Simulation summary

When La₂YRh₄Ga₃ (P4̄m2) is calculated with r²SCAN, the average Bader volume of La is 22.1 Å^3, the average Bader volume of Y is 15.4 Å^3, the average Bader volume of Rh is 23.1 Å^3 and the average Bader volume of Ga is 16.6 Å^3. We ran r²SCAN on FePt6Ag (P4/mmm) and found that its average Bader volume of Fe is 9.3 Å^3, its average Bader volume of Pt is 16.4 Å^3 and its average Bader volume of Ag is 13.5 Å^3. When Ni5AuAl6 (Cmmm) is calculated with r²SCAN, the average Bader volume of Ni is 17.6 Å^3, the average Bader volume of Au is 24.8 Å^3 and the average Bader volume of Al is 6.1 Å^3. We ran r²SCAN+rVV10 on C14H16N2O4 (Pc) and found that its average Bader volume of C is 9.5 Å^3, its average Bader volume of H is 5.5 Å^3, its average Bader volume of O is 17.5 Å^3 and its average Bader volume of N is 14.9 Å^3. We ran r²SCAN on Y4Pd2InGe4 (C2/m) and found that its average Bader volume of Y is 16.0 Å^3, its average Bader volume of Pd is 21.0 Å^3, its average Bader volume of In is 28.2 Å^3 and its average Bader volume of Ge is 23.7 Å^3. We ran r²SCAN on Na₃P₁₁ (Pbcn) and found that its average Bader volume of Na is 10.6 Å^3 and its average Bader volume of P is 26.3 Å^3. We ran r²SCAN on CaNbO₃ (P1̄) and found that its average Bader volume of Ca is 11.7 Å^3, its average Bader volume of Nb is 10.6 Å^3 and its average Bader volume of O is 14.3 Å^3. We ran r²SCAN on Sc₄BiAsSe₂ (P2/m) and found that its average Bader volume of Sc is 11.8 Å^3, its average Bader volume of Bi is 36.8 Å^3, its average Bader volume of As is 31.4 Å^3 and its average Bader volume of Se is 30.8 Å^3. We ran r²SCAN on Pd₅Au₂Te (I4/mmm) and found that its average Bader volume of Pd is 15.4 Å^3, its average Bader volume of Au is 17.7 Å^3 and its average Bader volume of Te is 18.6 Å^3. We ran r²SCAN on La2EuSi2 (P4/mbm) and found that its average Bader volume of La is 26.9 Å^3, its average Bader volume of Eu is 26.2 Å^3 and its average Bader volume of Si is 30.6 Å^3. When V₆MoAl (Amm2) is calculated with r²SCAN, the average Bader volume of V is 12.7 Å^3, the average Bader volume of Mo is 19.4 Å^3 and the average Bader volume of Al is 14.1 Å^3. We ran r²SCAN+rVV10 on K6MoP4 (P63mc) and found that its average Bader volume of K is 23.2 Å^3, its average Bader volume of Mo is 17.0 Å^3 and its average Bader volume of P is 43.1 Å^3. We ran r²SCAN on TaPdAu₂ (P2₁/m) and found that its average Bader volume of Ta is 14.0 Å^3, its average Bader volume of Pd is 16.2 Å^3 and its average Bader volume of Au is 18.6 Å^3. When Ba₂Ag₃Sb₅ (C2/c) is calculated with r²SCAN+rVV10, the average Bader volume of Ba is 28.7 Å^3, the average Bader volume of Ag is 23.1 Å^3 and the average Bader volume of Sb is 32.1 Å^3. We ran r²SCAN+rVV10 on InRhBr₆ (C2) and found that its average Bader volume of In is 15.2 Å^3, its average Bader volume of Rh is 14.5 Å^3 and its average Bader volume of Br is 33.0 Å^3. When BaGa (R-3m) is calculated with r²SCAN+rVV10, the average Bader volume of Ba is 49.1 Å^3 and the average Bader volume of Ga is 28.0 Å^3. When Hf₂TiNi₂Pd₂As₄ (Pm) is calculated with r²SCAN, the average Bader volume of Hf is 13.3 Å^3, the average Bader volume of Ti is 10.6 Å^3, the average Bader volume of Ni is 12.4 Å^3, the average Bader volume of Pd is 18.2 Å^3 and the average Bader volume of As is 20.5 Å^3. We ran r²SCAN on Ti₄Mo₂In₃C₃ (C2/c) and found that its average Bader volume of Ti is 10.0 Å^3, its average Bader volume of Mo is 15.5 Å^3, its average Bader volume of In is 23.3 Å^3 and its average Bader volume of C is 11.8 Å^3. We ran r²SCAN on silicon(IV) sulfide (SiS₂) (Pna2₁) and found that its average Bader volume of Si is 5.9 Å^3 and its average Bader volume of S is 30.3 Å^3. When Y₂Ru₅InB₂ (P4/mbm) is calculated with r²SCAN, the average Bader volume of Y is 13.2 Å^3, the average Bader volume of Ru is 17.5 Å^3, the average Bader volume of In is 16.9 Å^3 and the average Bader volume of B is 8.2 Å^3. When Hg3Te2Se (Imm2) is calculated with r²SCAN+rVV10, the average Bader volume of Hg is 29.1 Å^3, the average Bader volume of Te is 38.9 Å^3 and the average Bader volume of Se is 31.4 Å^3. When LaY5Ag4 (P4/mmm) is calculated with r²SCAN, the average Bader volume of La is 39.6 Å^3, the average Bader volume of Y is 19.5 Å^3 and the average Bader volume of Ag is 31.2 Å^3. We ran r²SCAN on Cu₂Ti₃P₆TeO₂₄ (R3) and found that its average Bader volume of Cu is 13.9 Å^3, its average Bader volume of Ti is 6.8 Å^3, its average Bader volume of P is 2.8 Å^3, its average Bader volume of Te is 13.2 Å^3 and its average Bader volume of O is 15.5 Å^3. When Ba2Cu2SbAs (P-6m2) is calculated with r²SCAN+rVV10, the average Bader volume of Ba is 27.2 Å^3, the average Bader volume of Cu is 19.5 Å^3, the average Bader volume of Sb is 35.7 Å^3 and the average Bader volume of As is 31.3 Å^3. When Rb4KAt5 (Immm) is calculated with r²SCAN+rVV10, the average Bader volume of Rb is 31.2 Å^3, the average Bader volume of K is 24.4 Å^3 and the average Bader volume of At is 71.0 Å^3. When Rb₃YTh₂Te₆ (C2/m) is calculated with r²SCAN+rVV10, the average Bader volume of Rb is 29.3 Å^3, the average Bader volume of Y is 17.3 Å^3, the average Bader volume of Th is 25.5 Å^3 and the average Bader volume of Te is 48.6 Å^3. When C₁₇H₁₃N₃O (P1̄) is calculated with r²SCAN+rVV10, the average Bader volume of C is 10.3 Å^3, the average Bader volume of H is 6.2 Å^3, the average Bader volume of O is 15.2 Å^3 and the average Bader volume of N is 16.6 Å^3. When LaAg2In3 (C2/m) is calculated with r²SCAN, the average Bader volume of La is 24.3 Å^3, the average Bader volume of Ag is 23.6 Å^3 and the average Bader volume of In is 24.8 Å^3. We ran r²SCAN+rVV10 on Rb₃CeSb₂Te₆ (C2/m) and found that its average Bader volume of Rb is 30.3 Å^3, its average Bader volume of Ce is 23.3 Å^3, its average Bader volume of Sb is 25.6 Å^3 and its average Bader volume of Te is 48.3 Å^3. When LaNiGe (I4₁md) is calculated with r²SCAN, the average Bader volume of La is 22.2 Å^3, the average Bader volume of Ni is 18.1 Å^3 and the average Bader volume of Ge is 23.0 Å^3. We ran r²SCAN on LaNiRhSbP (P4/nmm) and found that its average Bader volume of La is 20.6 Å^3, its average Bader volume of Ni is 12.6 Å^3, its average Bader volume of Rh is 19.5 Å^3, its average Bader volume of Sb is 22.5 Å^3 and its average Bader volume of P is 17.5 Å^3. When LaYCu (I4mm) is calculated with r²SCAN, the average Bader volume of La is 30.7 Å^3, the average Bader volume of Y is 23.6 Å^3 and the average Bader volume of Cu is 27.7 Å^3.